[DFT-PBEsol] monoclinic AgAl [#10], Zn substituting for Ag (Zn_Ag) (next to 10 Ag and 2 Al), substituted fraction x = 1/16 (remark: doubtful: it includes the strain energy of another functional's geometry): substitution energy = 0.02 eV
[DFT-PBEsol] cubic KBr (potassium bromide) [#221], Cl substituting for Br (Cl_Br), substituted fraction x = 1/16: substitution energy = -0.21 eV
[DFT-PBEsol] Mo2Pt4NiSi5 [Pm], Ge substituting for Si (site 5 of 5), 1 in 10: substitution energy = 0.51 eV
[PET-OMat-S+D3(BJ) (machine-learned potential)] InGa3Te2Se2 [P3m1], Hg substituting for Ga (next to 1 Ga and 3 Se), 1 in 12: substitution energy = 0.80 eV